Computed values

formula  system  functional  remark  intrinsic coercive field from the maximum slope of the switching path, forward [MV/cm]  backward intrinsic coercive field (maximum-slope estimate from the switching path) [MV/cm]
wurtzite AlN alloyed with Mg at 4.17% of the metal sites and O at 4.17% of the non-metal sites  stress-free, one quasi-random Al46Mg2N46O2 cell, uniform polarization reversal through the layered hexagonal structure  LDA  the same calculation in r2SCAN+rVV10 missed its lab check; real films switch at far lower fields  25.6  25.6
polar orthorhombic (Pca21) ZrO2 with Ge on 6.25% of the cation sites and uncompensated vacancies on 1.56% of the O sites  stress-free, one quasi-random Zr30Ge2O63 cell, uniform polarization reversal with oxygen crossing the cation planes, through Pbcm  r2SCAN+rVV10  this method missed its lab check; real films switch at far lower fields  14.2  14.4
HfO2:Sr (Pca2₁, 3.12% cation-site substitution, 1.56% of O sites vacant for charge balance)  (001) film at -3% biaxial strain, one quasi-random Hf31SrO63 cell, uniform polarization reversal with the polar and spacer layers swapping roles  r²SCAN  the same calculation in r2SCAN+rVV10 missed its lab check; real films switch at far lower fields  16.7  15.5
Hf0.5Zr0.5O2:Y (Pca2₁, 6.25% cation-site substitution, 1.56% of O sites vacant for charge balance)  stress-free, one quasi-random Hf15Zr15Y2O63 cell, uniform polarization reversal with oxygen crossing the cation planes, through Pbcm  LDA  the same calculation in r2SCAN+rVV10 missed its lab check; real films switch at far lower fields  18.1  16.7
polar orthorhombic (Pca21) HfO2 with Al on 6.25% of the cation sites, Ti on 3.12% of the cation sites and compensating vacancies on 1.56% of the O sites  stress-free, one quasi-random Hf29Al2TiO63 cell, uniform polarization reversal with oxygen crossing the cation planes, through Pbcm  PBEsol  the same calculation in r2SCAN+rVV10 missed its lab check; real films switch at far lower fields  18.1  15.4
ZrO2:Sm (Pca2₁, 6.25% cation-site substitution, 1.56% of O sites vacant for charge balance)  stress-free, one quasi-random Zr30Sm2O63 cell, uniform polarization reversal with oxygen crossing the cation planes, through Pbcm  PBEsol  the same calculation in r2SCAN+rVV10 missed its lab check; real films switch at far lower fields  15.2  14.7
polar orthorhombic (Pca21) HfO2 with La on 3.12% of the cation sites and Ta on 3.12% of the cation sites  stress-free, one quasi-random Hf30LaTaO64 cell, uniform polarization reversal with oxygen crossing the cation planes, through Pbcm  PBEsol  the same calculation in r2SCAN+rVV10 missed its lab check; real films switch at far lower fields  18.6  19.8
wurtzite ZnO with 4.17% Li and 4.17% In on the cation sublattice  stress-free, one quasi-random Zn44Li2In2O48 cell, uniform polarization reversal through the layered hexagonal structure  PBEsol  the same calculation in r2SCAN+rVV10 missed its lab check; real films switch at far lower fields  16.1  15.9